With DFT-r2SCAN, we obtain for CoCd₂O₃ (#9) (remark: not the ground state) a mean Co-site bond distance (CN = 4) of 1.961 Å.
Calculations on CoV₂O₆ (#12) with DFT-PBEsol yield a mean Co-site bond distance (CN = 4) of 1.990 Å.
With DFT-HSE06, we obtain for CoAgInSe₃ (#8) (remark: not the ground state) a mean Co-site bond distance (CN = 4) of 2.464 Å.